| compound | space group | case | theory | remark | result |
|---|---|---|---|---|---|
| rhombohedral Cd5Hg2Te7 | R3m, rhombohedral | under biaxial strain of +1.5% in the (0001) plane | PET-MAD-S 1.6 (machine-learned potential) | - | energy difference ΔE with respect to the unstrained lattice 3.188 meV/atom; direction-averaged in-plane stress σ_ip (positive for tension) 0.982 GPa |
| tetragonal Al2MgSiZn | I4mm, tetragonal | uniaxial strain ε = +3% along [110] | SevenNet-0 (machine-learned potential) | - | energy difference ΔE with respect to the unstrained lattice 2.684 meV/atom; axial stress under uniaxial loading (tensile positive) 1.574 GPa |
| Ni3Au3Sn2 | Pm | -0.8% biaxial strain in the (001) plane | PET-OMat-S (machine-learned potential) | - | energy difference ΔE with respect to the unstrained lattice 0.703 meV/atom; direction-averaged in-plane stress σ_ip (positive for tension) -0.837 GPa |
| RePd6Au2 | C2/m | +1% biaxial strain in the (010) plane, other dimensions held | PET-OMat-S (machine-learned potential) | - | energy difference ΔE with respect to the unstrained lattice 3.540 meV/atom; direction-averaged in-plane stress σ_ip (positive for tension) 3.567 GPa |
| Y4Ir3Au | P4/mmm | +1% uniaxial strain along [100] | DFT-r2SCAN | - | energy difference ΔE with respect to the unstrained lattice 0.872 meV/atom; axial stress under uniaxial loading (tensile positive) 0.902 GPa |
| orthorhombic Mo5Ta3 | Imm2, orthorhombic | under biaxial strain of +2% in the (100) plane | PET-OMat-S (machine-learned potential) | - | energy difference ΔE with respect to the unstrained lattice 16.26 meV/atom; direction-averaged in-plane stress σ_ip (positive for tension) 7.692 GPa |
| Rb2SrSn2S4 | C2/m | +2% biaxial strain in the (001) plane, other dimensions held | PET-OMAD-S (machine-learned potential) | - | energy difference ΔE with respect to the unstrained lattice 4.141 meV/atom; direction-averaged in-plane stress σ_ip (positive for tension) 1.064 GPa |
| tetragonal Br2O6Sb4Sr | I4/mmm, tetragonal | under biaxial strain of -1.5% in the (001) plane | r2SCAN+D3(BJ) | - | energy difference ΔE with respect to the unstrained lattice 5.053 meV/atom; direction-averaged in-plane stress σ_ip (positive for tension) -3.069 GPa |
| tetragonal AgSr5 | P4/mmm, tetragonal | under biaxial strain of +2% in the (100) plane | PET-MAD-S 1.6 (machine-learned potential) | - | energy difference ΔE with respect to the unstrained lattice 4.583 meV/atom; direction-averaged in-plane stress σ_ip (positive for tension) 0.764 GPa |
| tetragonal Cu5InZn4 | P4/mmm, tetragonal | under uniaxial strain of +1.6% in the [110] direction, other dimensions fixed | MACE-MPA-0 (machine-learned potential) | - | energy difference ΔE with respect to the unstrained lattice 1.863 meV/atom; axial stress under uniaxial loading (tensile positive) 2.622 GPa |
| tetragonal Cd5FeY | P4/mmm, tetragonal | under biaxial strain of -0.8% in the (110) plane | MACE-MPA-0 (machine-learned potential) | not the ground state | energy difference ΔE with respect to the unstrained lattice 0.740 meV/atom; direction-averaged in-plane stress σ_ip (positive for tension) -0.648 GPa |
| trigonal GeSi5 | P-3m1, trigonal | uniaxial strain ε = +1% along [0001] | Tersoff (force field) | - | energy difference ΔE with respect to the unstrained lattice 1.038 meV/atom; axial stress under uniaxial loading (tensile positive) 1.628 GPa |
| cubic Ni7Ta | Fm-3m, cubic | uniaxial strain ε = +1.5% along [110] | SevenNet-0 (machine-learned potential) | - | energy difference ΔE with respect to the unstrained lattice 1.266 meV/atom; axial stress under uniaxial loading (tensile positive) 2.254 GPa |
| orthorhombic CaCd3O4 | Cmmm, orthorhombic | under biaxial strain of +0.5% in the (001) plane | optB88-vdW | - | energy difference ΔE with respect to the unstrained lattice 0.502 meV/atom; direction-averaged in-plane stress σ_ip (positive for tension) 1.182 GPa |
| trigonal Co2Fe7 | P-3m1, trigonal | under biaxial strain of +1% in the (0001) plane | PET-OMat-S (machine-learned potential) | - | energy difference ΔE with respect to the unstrained lattice 2.569 meV/atom; direction-averaged in-plane stress σ_ip (positive for tension) 3.597 GPa |
| antiperovskite Ba3SnO | Pm-3m | -3% uniaxial strain along [001] | DFT-r2SCAN | - | energy difference ΔE with respect to the unstrained lattice 6.737 meV/atom; axial stress under uniaxial loading (tensile positive) -2.175 GPa |
| rhombohedral N | R-3c, rhombohedral | +2.4% shear deformation between [1-100] and [11-20] | rev-vdW-DF2 | - | energy difference ΔE with respect to the unstrained lattice 0.078 meV/atom; τ 0.037 GPa |
| Cr4Al3 | I4/mmm | -1.6% biaxial strain in the (001) plane | MACE-MPA-0 (machine-learned potential) | - | energy difference ΔE with respect to the unstrained lattice 5.823 meV/atom; direction-averaged in-plane stress σ_ip (positive for tension) -4.563 GPa |
| Ga3AlPAs3 | Pmm2 | -3% uniaxial strain along [100] | DFT-PBEsol | - | energy difference ΔE with respect to the unstrained lattice 7.820 meV/atom; axial stress under uniaxial loading (tensile positive) -3.768 GPa |
| monoclinic HfSe2Te2Zr | P2/m, monoclinic | uniaxial strain ε = +1.5% along [100] | vdW-DF3-opt1 | - | energy difference ΔE with respect to the unstrained lattice 0.636 meV/atom; axial stress under uniaxial loading (tensile positive) 0.505 GPa |
| Li2Ti7Nb6O30 | P3 | -1.5% uniaxial strain along [1-100] | DFT-PBEsol | - | energy difference ΔE with respect to the unstrained lattice 1.236 meV/atom; axial stress under uniaxial loading (tensile positive) -2.288 GPa |
| tetragonal CdNRhSr2 | P4/mmm, tetragonal | uniaxial strain ε = +1% along [001] | SevenNet-l3i5 (machine-learned potential) | - | energy difference ΔE with respect to the unstrained lattice 0.699 meV/atom; axial stress under uniaxial loading (tensile positive) 0.943 GPa |
| Sb4Te3 | R-3m | +1.8% shear strain between [11-20] and [0001] | DFT-r2SCAN | - | energy difference ΔE with respect to the unstrained lattice 0.697 meV/atom; τ 0.368 GPa |
| chalcopyrite ZnGeAs2 | I-42d | +3% biaxial strain in the (100) plane | DFT-PBEsol | - | energy difference ΔE with respect to the unstrained lattice 11.53 meV/atom; direction-averaged in-plane stress σ_ip (positive for tension) 2.823 GPa |
| tetragonal BCo2 | I4/mcm, tetragonal | under biaxial strain of +1.2% in the (001) plane | PET-OMat-S (machine-learned potential) | - | energy difference ΔE with respect to the unstrained lattice 3.363 meV/atom; direction-averaged in-plane stress σ_ip (positive for tension) 5.053 GPa |
| rhombohedral Pt3Te2 | R32, rhombohedral | under biaxial strain of -0.75% in the (11-20) plane | PET-OMat-S (machine-learned potential) | - | energy difference ΔE with respect to the unstrained lattice 1.046 meV/atom; direction-averaged in-plane stress σ_ip (positive for tension) -1.071 GPa |
| monoclinic Cu4HgSe6Sn2Te2Zn | Cm, monoclinic | uniaxial strain ε = -3% along [010] | optPBE-vdW | - | energy difference ΔE with respect to the unstrained lattice 3.733 meV/atom; axial stress under uniaxial loading (tensile positive) -1.504 GPa |
| Heusler MnCo2Si | Fm-3m | +2.4% biaxial strain in the (001) plane | PET-OMat-S (machine-learned potential) | - | energy difference ΔE with respect to the unstrained lattice 9.819 meV/atom; direction-averaged in-plane stress σ_ip (positive for tension) 5.959 GPa |
| Sc2S3 | Fddd | +1.6% uniaxial strain along [001] | SevenNet-l3i5 (machine-learned potential) | - | energy difference ΔE with respect to the unstrained lattice 1.585 meV/atom; axial stress under uniaxial loading (tensile positive) 1.470 GPa |
| Ga2O4Zn spinel | - | uniaxial strain ε = -0.8% along [001] | GFN1-xTB (tight binding) | - | energy difference ΔE with respect to the unstrained lattice 0.141 meV/atom; axial stress under uniaxial loading (tensile positive) -0.485 GPa |
| tetragonal CuMg2Ru | P4/mmm, tetragonal | +3% biaxial (110) strain at constant perpendicular cell length | PET-OMat-S (machine-learned potential) | - | energy difference ΔE with respect to the unstrained lattice 18.02 meV/atom; direction-averaged in-plane stress σ_ip (positive for tension) 5.929 GPa |
| hexagonal BGe2Mn6 | P-62m, hexagonal | uniaxial strain ε = +1.5% along [11-20] | SevenNet-l3i5 (machine-learned potential) | - | energy difference ΔE with respect to the unstrained lattice 0.741 meV/atom; axial stress under uniaxial loading (tensile positive) 1.341 GPa |